Calculated properties

Calculations on the reaction aniline → NHPh* + H* (by N-H scission) on wurtzite CoO(0001) with 5.7 bridging OH per nm² (a model of native cobalt oxide) (in-plane cell area 1.40 nm², pressure of the gas 10 Pa) with transition-state theory on HSE06-D3(BJ)//r2SCAN+rVV10 (remark: r2SCAN+rVV10 missed its lab check on sticking probabilities; a lower path may exist; includes a rearrangement of the surface; the product can fall back, so it assumes a further step that takes 1 s; with estimated vibrations) yield a log₁₀ of the net reaction rate per surface site (s⁻¹) at 150 °C, side reactions ignored of -6.2, a log₁₀ of the net reaction rate per surface site (s⁻¹) at 250 °C, side reactions ignored of -5.5, a log₁₀ of the net reaction rate per surface site (s⁻¹) at 350 °C, side reactions ignored of -6.7 and a log₁₀ of the net reaction rate per surface site (s⁻¹) at 450 °C, side reactions ignored of -7.7.

Calculations on the reaction Mo(NtBu)2(NMe2)2 → Mo(NtBu)2(NMe2)* + NMe2* (Mo(NtBu)2(NMe2)2 = bis(tert-butylimido)bis(dimethylamido)molybdenum) at a full inhibitor layer of acetylacetone (enol) (bound by Hacac → C5H7O2* + ½ H2; 3.3 per nm²) on Mo (110), bare (in-plane cell area 1.54 nm², pressure of the gas 10 Pa) with transition-state theory on rev-vdW-DF2//r2SCAN+rVV10 (remark: not checked against measurements; from a constrained structure, not a true saddle; the final products' energy is unknown; with estimated vibrations) yield a log₁₀ of the net reaction rate per surface site (s⁻¹) at 150 °C, side reactions ignored of -65.8, a log₁₀ of the net reaction rate per surface site (s⁻¹) at 250 °C, side reactions ignored of -54.6 and a log₁₀ of the net reaction rate per surface site (s⁻¹) at 350 °C, side reactions ignored of -47.0.

With transition-state theory on r2SCAN+rVV10, we obtain for the reaction O-H* + MoF6 → O-MoF5* + HF on Cu2O(100) surface bearing 5.6 bridging OH groups per nm², representing the native oxide of copper (in-plane cell area 1.43 nm², pressure of the gas 10 Pa) (remark: this method missed its lab check on sticking probabilities; a spin crossing wasn't calculated; a structure isn't fully relaxed; an electron probably moves on adsorption; the adsorbed molecule is an ion) a log₁₀ of the net reaction rate per surface site (s⁻¹) at 150 °C, side reactions ignored of 3.0, a log₁₀ of the net reaction rate per surface site (s⁻¹) at 250 °C, side reactions ignored of 4.1, a log₁₀ of the net reaction rate per surface site (s⁻¹) at 350 °C, side reactions ignored of 4.2 and a log₁₀ of the net reaction rate per surface site (s⁻¹) at 450 °C, side reactions ignored of 4.1.

With transition-state theory on optB88-vdW//r2SCAN+rVV10, we obtain for the reaction O-H* + Ru(EtCp)2 → O-Ru(EtCp)* + EtCpH (Ru(EtCp)2 = bis(ethylcyclopentadienyl)ruthenium) at a full inhibitor layer of (dimethylamino)trimethylsilane (bound by SiMe3(NMe2) + H* → SiC3H9* + C2H7N; 2.5 per nm²) on OH-terminated disordered RuO2 layer on Ru(0001) at 3.8 OH/nm², modelling native ruthenium oxide (in-plane cell area 1.57 nm², pressure of the gas 10 Pa) (remark: not checked against measurements; a lower path may exist; a surface atom is drawn up, over an unknown barrier; an unconfirmed saddle; its electronic state is in doubt; one patch of a glass that a learned potential made; with estimated vibrations) a log₁₀ of the net reaction rate per surface site (s⁻¹) at 150 °C, side reactions ignored of -28.6, a log₁₀ of the net reaction rate per surface site (s⁻¹) at 250 °C, side reactions ignored of -23.5 and a log₁₀ of the net reaction rate per surface site (s⁻¹) at 350 °C, side reactions ignored of -20.0.

With transition-state theory on rev-vdW-DF2//r2SCAN+rVV10, we obtain for the reaction [C5HF6O2]* + Ru(EtCp)2 → EtCp* + [C5HF6O2]Ru(EtCp) (Ru(EtCp)2 = bis(ethylcyclopentadienyl)ruthenium) at a full inhibitor layer of hexafluoroacetylacetone (enol) (bound by Hhfac + NH2* → C5HO2F6* + NH3; 1.7 per nm²) on a-Si3N4 with an areal density of 4.3 per nm² for NH2 and 4.3 per nm² for NH (in-plane cell area 1.16 nm², pressure of the gas 10 Pa) (remark: not checked against measurements; from a constrained structure, not a true saddle; its edge-sharing tetrahedra may be unusually reactive; one patch of a glass that a learned potential made; the final products' energy is unknown; the slab has a lower form; with estimated vibrations) a log₁₀ of the net reaction rate per surface site (s⁻¹) at 150 °C, side reactions ignored of -55.5, a log₁₀ of the net reaction rate per surface site (s⁻¹) at 250 °C, side reactions ignored of -45.2 and a log₁₀ of the net reaction rate per surface site (s⁻¹) at 350 °C, side reactions ignored of -38.1.

Calculations on the reaction O-H* + MoO2Cl2 → O-MoO2Cl* + HCl at a full inhibitor layer of butylphosphonic acid (bound by BuPO3H2 + OH* → PC4H10O3* + H2O; 3.4 per nm²), less one molecule per cell, on a-TiO2 (4.1 OH/nm²) (in-plane cell area 1.46 nm², pressure of the gas 10 Pa) with transition-state theory on rev-vdW-DF2//r2SCAN+rVV10 (remark: not checked against measurements; a lower path may exist; an unconfirmed saddle; one patch of a glass that a learned potential made; the reference layer relaxed to a lower form; the separated products may be too high; with estimated vibrations) yield a log₁₀ of the net reaction rate per surface site (s⁻¹) at 250 °C, side reactions ignored of -7.6, a log₁₀ of the net reaction rate per surface site (s⁻¹) at 400 °C, side reactions ignored of -5.4 and a log₁₀ of the net reaction rate per surface site (s⁻¹) at 550 °C, side reactions ignored of -4.2.

Calculations on the reaction O-[C3H9Si]* + HfCl4 → O-HfCl3* + [C3H9Si]Cl at a full inhibitor layer of (dimethylamino)trimethylsilane (bound by SiMe3(NMe2) + H* → SiC3H9* + C2H7N; 2.7 per nm²) on amorphous WO3 with 4.1 OH/nm² (model of the native oxide on W) (in-plane cell area 1.46 nm², pressure of the gas 10 Pa) with transition-state theory on ωB97M-V//r2SCAN+rVV10 (remark: not checked against measurements; from a constrained structure, not a true saddle; one patch of a glass that a learned potential made; with estimated vibrations) yield a log₁₀ of the net reaction rate per surface site (s⁻¹) at 150 °C, side reactions ignored of -16.8, a log₁₀ of the net reaction rate per surface site (s⁻¹) at 250 °C, side reactions ignored of -13.8 and a log₁₀ of the net reaction rate per surface site (s⁻¹) at 350 °C, side reactions ignored of -11.7.

Calculations on the reaction O-H* + HfCpCl3 → O-Hf(C5H5)Cl2* + HCl (HfCpCl3 = trichloro(cyclopentadienyl)hafnium) at a full inhibitor layer of acetic acid (bound by AcOH + OH* → C2H3O2* + H2O; 3.4 per nm²) on a-SiO2 (4.1 OH/nm²) (in-plane cell area 1.45 nm², pressure of the gas 10 Pa) with transition-state theory on HSE06-D3(BJ)//r2SCAN+rVV10 (remark: not checked against measurements; an unconfirmed saddle; one patch of a glass that a learned potential made; the separated products may be too high; the slab has a lower form; with estimated vibrations) yield a log₁₀ of the net reaction rate per surface site (s⁻¹) at 150 °C, side reactions ignored of -11.1, a log₁₀ of the net reaction rate per surface site (s⁻¹) at 250 °C, side reactions ignored of -9.4 and a log₁₀ of the net reaction rate per surface site (s⁻¹) at 350 °C, side reactions ignored of -8.3.

Calculations on the reaction Hf(MeCp)2Me(OMe) → Hf(MeCp)2(OMe)* + Me* (Hf(MeCp)2Me(OMe) = methoxo(methyl)bis(methylcyclopentadienyl)hafnium) at a full inhibitor layer of butylphosphonic acid (bound by BuPO3H2 → PC4H10O3* + ½ H2; 5.4 per nm²) on W (110), bare (in-plane cell area 1.48 nm², pressure of the gas 10 Pa) with transition-state theory on rev-vdW-DF2//r2SCAN+rVV10 (remark: not checked against measurements; a surface atom is drawn up, over an unknown barrier; from a constrained structure, not a true saddle; its electronic state is in doubt; the final products' energy is unknown; the inhibitors move aside, over an unknown barrier; with estimated vibrations) yield a log₁₀ of the net reaction rate per surface site (s⁻¹) at 150 °C, side reactions ignored of -141.7, a log₁₀ of the net reaction rate per surface site (s⁻¹) at 250 °C, side reactions ignored of -115.6 and a log₁₀ of the net reaction rate per surface site (s⁻¹) at 350 °C, side reactions ignored of -97.8.

Calculations on the reaction Hf(NMe2)4 → HfC8H24N4(H)* (in which the surface's O-H bond parts, with what it took from the surface in brackets; Hf(NMe2)4 = tetrakis(dimethylamido)hafnium) at a full inhibitor layer of butylamine (bound by BuNH2 + OH* → C4H10N* + H2O; 4.2 per nm²), less one molecule per cell, on a-HfO2 (6.7 OH/nm²) (in-plane cell area 1.19 nm², pressure of the gas 10 Pa) with transition-state theory on r2SCAN+rVV10 (remark: not checked against measurements; from a constrained structure, not a true saddle; one patch of a glass that a learned potential made; the product can fall back, so it assumes a further step that takes 1 s; the top may be a constrained point on the way into the layer; with estimated vibrations) yield a log₁₀ of the net reaction rate per surface site (s⁻¹) at 150 °C, side reactions ignored of -11.0, a log₁₀ of the net reaction rate per surface site (s⁻¹) at 250 °C, side reactions ignored of -12.9 and a log₁₀ of the net reaction rate per surface site (s⁻¹) at 350 °C, side reactions ignored of -14.2.

Calculations on the reaction [C4H9S]* + MoO2Cl2 → Cl* + [C4H9S]MoO2Cl at a full inhibitor layer of butanethiol (bound by BuSH + OH* → C4H9S* + H2O; 4.1 per nm²) on Mo native oxide, modeled as a-MoO3 with 4.1 OH/nm² (in-plane cell area 1.46 nm², pressure of the gas 10 Pa) with transition-state theory on HSE06-D3(BJ)//r2SCAN+rVV10 (remark: not checked against measurements; no saddle was found; one patch of a glass that a learned potential made; the products lie above the transition state; with estimated vibrations) yield a log₁₀ of the net reaction rate per surface site (s⁻¹) at 250 °C, side reactions ignored of -12.2, a log₁₀ of the net reaction rate per surface site (s⁻¹) at 400 °C, side reactions ignored of -8.2 and a log₁₀ of the net reaction rate per surface site (s⁻¹) at 550 °C, side reactions ignored of -5.7.

Calculations on the reaction HfCp(OMe)3 → C8H13HfO3* + H* (by C-H scission; HfCp(OMe)3 = (cyclopentadienyl)trimethoxohafnium) at a full inhibitor layer of (dimethylamino)trimethylsilane (bound by SiMe3(NMe2) → SiC5H14N* + ½ H2; 1.9 per nm²), less one molecule per cell, on bare Ru(0001) (1.57 nm² cell, gas at 10 Pa) with transition-state theory on r2SCAN+rVV10 (remark: not checked against measurements; an unconfirmed saddle; assumes that the H is carried off; with estimated vibrations) yield a log₁₀ of the net reaction rate per surface site (s⁻¹) at 150 °C, side reactions ignored of 4.1, a log₁₀ of the net reaction rate per surface site (s⁻¹) at 250 °C, side reactions ignored of 4.1 and a log₁₀ of the net reaction rate per surface site (s⁻¹) at 350 °C, side reactions ignored of 4.1.

With transition-state theory on rev-vdW-DF2//r2SCAN+rVV10, we obtain for the reaction HfCl4 → HfCl3* + Cl* at a full inhibitor layer of butanethiol (bound by BuSH → C4H9S* + H*; 4.4 per nm²) on clean NiSi(010) (Pnma setting, b the shortest axis) (in-plane cell area 1.13 nm², pressure of the gas 10 Pa) (remark: not checked against measurements; from a constrained structure, not a true saddle; other bonds change too; the product can fall back, so it assumes a further step that takes 1 s; the slab has a lower form; with estimated vibrations) a log₁₀ of the net reaction rate per surface site (s⁻¹) at 150 °C, side reactions ignored of -18.7, a log₁₀ of the net reaction rate per surface site (s⁻¹) at 250 °C, side reactions ignored of -17.7 and a log₁₀ of the net reaction rate per surface site (s⁻¹) at 350 °C, side reactions ignored of -16.9.

With transition-state theory on rev-vdW-DF2//r2SCAN+rVV10, we obtain for the reaction MoCl5 → MoCl4* + Cl* at a full inhibitor layer of aniline (bound by aniline → C6H6N* + ½ H2; 2.0 per nm²), less one molecule per cell, on Co (0001), bare (in-plane cell area 1.47 nm², pressure of the gas 10 Pa) (remark: not checked against measurements; an unconfirmed saddle; its electronic state is in doubt; the product can fall back, so it assumes a further step that takes 1 s; with estimated vibrations) a log₁₀ of the net reaction rate per surface site (s⁻¹) at 250 °C, side reactions ignored of 3.6, a log₁₀ of the net reaction rate per surface site (s⁻¹) at 400 °C, side reactions ignored of 2.9 and a log₁₀ of the net reaction rate per surface site (s⁻¹) at 550 °C, side reactions ignored of 2.4.

Calculations on the reaction Ru(EtCp)2 → C14H17Ru* + H* (by C-H scission, on the surface's metal atoms; Ru(EtCp)2 = bis(ethylcyclopentadienyl)ruthenium) at a full inhibitor layer of butylphosphonic acid (bound by BuPO3H2 → PC4H10O3* + ½ H2; 5.6 per nm²) on clean TiN(100) (in-plane cell area 1.78 nm², pressure of the gas 10 Pa) with transition-state theory on r2SCAN+rVV10 (remark: not checked against measurements; a surface atom is drawn up, over an unknown barrier; from a constrained structure, not a true saddle; its electronic state is in doubt; the final products' energy is unknown; with estimated vibrations) yield a log₁₀ of the net reaction rate per surface site (s⁻¹) at 150 °C, side reactions ignored of -111.7, a log₁₀ of the net reaction rate per surface site (s⁻¹) at 250 °C, side reactions ignored of -90.6 and a log₁₀ of the net reaction rate per surface site (s⁻¹) at 350 °C, side reactions ignored of -76.1.

With transition-state theory on ωB97M-V//r2SCAN+rVV10, we obtain for the reaction [C6H6N]* + Mo(NtBu)2(NMe2)2 → NMe2* + [C6H6N]Mo(NtBu)2(NMe2) (Mo(NtBu)2(NMe2)2 = bis(tert-butylimido)bis(dimethylamido)molybdenum) at a full inhibitor layer of aniline (bound by aniline + OH* → C6H6N* + H2O; 4.5 per nm²) on a-Al2O3 (7.2 OH/nm²) (in-plane cell area 1.11 nm², pressure of the gas 10 Pa) (remark: not checked against measurements; a higher saddle may lie on the way; a surface atom is drawn up, over an unknown barrier; an inhibitor lifts off the surface, over an unknown barrier; crowded by its periodic images; from a constrained structure, not a true saddle; includes a rearrangement of the surface; one patch of a glass that a learned potential made; the slab has a lower form; the top may be a constrained point on the way into the layer; with estimated vibrations) a log₁₀ of the net reaction rate per surface site (s⁻¹) at 150 °C, side reactions ignored of -41.6, a log₁₀ of the net reaction rate per surface site (s⁻¹) at 250 °C, side reactions ignored of -33.2 and a log₁₀ of the net reaction rate per surface site (s⁻¹) at 350 °C, side reactions ignored of -27.6.

Calculations on the reaction C5H13O2Si* + H* → C3H8 + C2H6O2Si* at a full inhibitor layer of trimethoxy(propyl)silane (bound by Si(nPr)(OMe)3 + H* → SiC5H13O2* + CH4O; 1.6 per nm²) on a-Ta2O5 (4.7 OH/nm²) (1.27 nm² supercell) with transition-state theory on HSE06-D3(BJ)//r2SCAN+rVV10 (remark: r2SCAN+rVV10 missed its lab check on layers' densities and losses; one patch of a glass that a learned potential made; the loss may only thin the layer; the slab has a lower form; with estimated vibrations) yield a log₁₀ of the net reaction rate per surface site (s⁻¹) at 150 °C, side reactions ignored of -8.6, a log₁₀ of the net reaction rate per surface site (s⁻¹) at 250 °C, side reactions ignored of -4.4, a log₁₀ of the net reaction rate per surface site (s⁻¹) at 350 °C, side reactions ignored of -1.6 and a log₁₀ of the net reaction rate per surface site (s⁻¹) at 450 °C, side reactions ignored of 0.5.

With transition-state theory on optB88-vdW//r2SCAN+rVV10, we obtain for the reaction Ru(tmm)(CO)3 → Ru(CO)3* + tmm* (Ru(tmm)(CO)3 = tricarbonyl(trimethylenemethane)ruthenium) at a full inhibitor layer of pyridine (bound by pyridine → C5H4N* + H*; 3.8 per nm²), less one molecule per cell, on bare TiSi2(001) in the C54 phase (in-plane cell area 1.57 nm², pressure of the gas 10 Pa) (remark: not checked against measurements; an upper limit; from a constrained structure, not a true saddle; the final products' energy is unknown; the inhibitors move aside, over an unknown barrier; the slab has a lower form; the true top may be higher; with estimated vibrations) a log₁₀ of the net reaction rate per surface site (s⁻¹) at 150 °C, side reactions ignored of -15.3, a log₁₀ of the net reaction rate per surface site (s⁻¹) at 250 °C, side reactions ignored of -12.8 and a log₁₀ of the net reaction rate per surface site (s⁻¹) at 350 °C, side reactions ignored of -11.1.

Calculations on the reaction Hf(OtBu)4 → C16H35HfO4* + H* (by C-H scission; Hf(OtBu)4 = tetrakis(tert-butoxo)hafnium) at a full inhibitor layer of butanethiol (bound by BuSH → C4H9S* + ½ H2; 6.1 per nm²) on Cu (111), bare (in-plane cell area 1.48 nm², pressure of the gas 10 Pa) with transition-state theory on optB88-vdW//r2SCAN+rVV10 (remark: not checked against measurements; a surface atom is drawn up, over an unknown barrier; from a constrained structure, not a true saddle; the final products' energy is unknown; with estimated vibrations) yield a log₁₀ of the net reaction rate per surface site (s⁻¹) at 150 °C, side reactions ignored of -41.3, a log₁₀ of the net reaction rate per surface site (s⁻¹) at 250 °C, side reactions ignored of -34.5 and a log₁₀ of the net reaction rate per surface site (s⁻¹) at 350 °C, side reactions ignored of -29.8.

With transition-state theory on r2SCAN+rVV10, we obtain for the reaction O-H* + Zr(NMe2)4 → O-Zr(NMe2)3* + HNMe2 (Zr(NMe2)4 = tetrakis(dimethylamido)zirconium) at a full inhibitor layer of bis(dimethylamino)dimethylsilane (bound by SiMe2(NMe2)2 + H* → SiC4H12N* + C2H7N; 2.3 per nm²), less one molecule per cell, on hydroxylated monoclinic ZrO2(-111) with 4.5 bridging OH nm⁻² (in-plane cell area 1.33 nm², pressure of the gas 10 Pa) (remark: not checked against measurements; with estimated vibrations) a log₁₀ of the net reaction rate per surface site (s⁻¹) at 150 °C, side reactions ignored of 4.2, a log₁₀ of the net reaction rate per surface site (s⁻¹) at 250 °C, side reactions ignored of 4.1 and a log₁₀ of the net reaction rate per surface site (s⁻¹) at 350 °C, side reactions ignored of 4.0.

Calculations on the reaction Si-H* + GeH4 → Si-GeH3* + H2 on Si0.5Ge0.5(100)-(2×1) with the dangling bond of each dimer atom saturated by one H (in-plane cell area 1.22 nm², pressure of the gas 10 Pa) with transition-state theory on r2SCAN+rVV10 (remark: this method missed its lab check on sticking probabilities; one random arrangement of the alloy; other bonds change too; with estimated vibrations) yield a log₁₀ of the net reaction rate per surface site (s⁻¹) at 150 °C, side reactions ignored of -23.0, a log₁₀ of the net reaction rate per surface site (s⁻¹) at 250 °C, side reactions ignored of -18.1, a log₁₀ of the net reaction rate per surface site (s⁻¹) at 350 °C, side reactions ignored of -14.8 and a log₁₀ of the net reaction rate per surface site (s⁻¹) at 450 °C, side reactions ignored of -12.4.